formula  symmetry  case  method  remark  result
HfPt₂S₃Se₃  -  Te_S (site 2 of 3) in a sheet, 1 out of 9  GGA-PBEsol  -  substitution energy -0.01 eV
V2MoPd  -  (110) film, about 11 Å thick  GGA-PBEsol  -  WF 4.67 eV
Co₂IrSc₄  R3̄m  -  r²SCAN  -  N(E) within ~0.4 eV of EF 0.619 states/eV per atom
stibnite antimony(III) sulfide  -  As_Sb (3-fold site), 1 out of 16  DFT-LDA  doubtful: it includes the strain energy of another functional's geometry  substitution energy 0.45 eV
KSe₄SiY  P2₁  -  r2SCAN50  -  theoretical band gap 5.78 eV
Cd2ZnSe3  P31m  (10-10) surface, 6.3 Å film  WC  -  ionisation energy 5.89 eV
Rh₆SnW  P4/mmm  V_W (q = 0), 32-site supercell, all Δμ = 0 relative to the elemental phases  HSE  doubtful: it includes the strain energy of another functional's geometry  defect formation energy 4.39 eV
Pb₅SSe₂Te₂  Fmm2  Sb_Te (site 1 of 2), 1 out of 6  AM05  -  theoretical widest gap in the density of states around EF 0.268 eV; theoretical highest occupied to lowest unoccupied eigenvalue gap 0.000 eV
AlB₂P₃  P3m1  Si_B (site 4 of 4), dopant: Si, 25%  PBEsol+D3(BJ)  -  theoretical highest occupied to lowest unoccupied eigenvalue gap 0.000 eV
AgAlCo₂  P6̄m2  (112̄0) slab, film thickness 4.0 Å  PET-OMat-S (machine-learned potential)  -  surface energy per unit area 1.45 J m⁻²
MoN₂Ta  P3̄m1  (101̄0) slab, film thickness 12.4 Å  mBEEF  -  N(E) within ~0.2 eV of EF 0.413 states/eV per atom
La2Pt4NiGa3  P-4m2  neutral Ni-on-Pt antisite (site 3 of 3), 30-atom cell, from the pure elements  GGA-PBEsol  -  defect formation energy 0.93 eV
AgAu₁₂In₃  Amm2  V_Au (q = 0) (site 2 of 6), 32-site supercell, all Δμ = 0 relative to the elemental phases  vdW-DF3-opt2  doubtful: it includes the strain energy of another functional's geometry  defect formation energy 0.50 eV
AlCrMnTi  F4̄3m  -  HSE  doubtful  N(E) within ~0.2 eV of EF 0.378 states/eV per atom; spin polarization ratio near the Fermi energy -61.88 %; maximum atom-resolved spin moment 3.205 μ_B
Ag₂BeGeSe₄  I4̄  Bi_Se, 1 out of 16  AM05  doubtful: it includes the strain energy of another functional's geometry  substitution energy 1.95 eV
Al₆Cu₃Ir  P3m1  (112̄0) slab, film thickness 4.1 Å  r²SCAN  -  surface energy per unit area 1.47 J m⁻²
Y6Bi3TeSe2  C2/m  -  GGA-PBEsol  -  θD from the mean sound velocity 249.7 K
CoNiRu₂  P6̄m2  (112̄0) slab, film thickness 3.9 Å  r²SCAN  -  net magnetic moment μ 1.03 μB/atom
BaInP  Pnma  Sb_P, 1 out of 8  HSE  doubtful: it includes the strain energy of another functional's geometry  substitution energy 0.29 eV
TlIO3  R3m  neutral I-on-Tl antisite, 45-atom cell, from the pure elements  AM05  doubtful: it includes the strain energy of another functional's geometry  defect formation energy 3.47 eV
AlAs₂S₈Sc  P4̄  -  r2SCAN+D3(BJ)-ATM  doubtful  directionally averaged hole effective mass (harmonic mean) 2.147 m_0
Al₉Cu₂Ni₂Pt₂  P3̄m1  Zn_Al (next to 6 Ni), 1 out of 27  r2SCAN+SOC  -  N(E) within ~0.4 eV of EF 0.207 states/eV per atom
LiLuSTe  P3m1  (112̄0) slab, film thickness 10.2 Å  r²SCAN  -  surface energy per unit area 0.62 J m⁻²
Ga4BAs5  I-4  Se substituting for As (next to 4 Ga), 1 in 15  PET-OMAD-S (machine-learned potential)  -  substitution energy -0.26 eV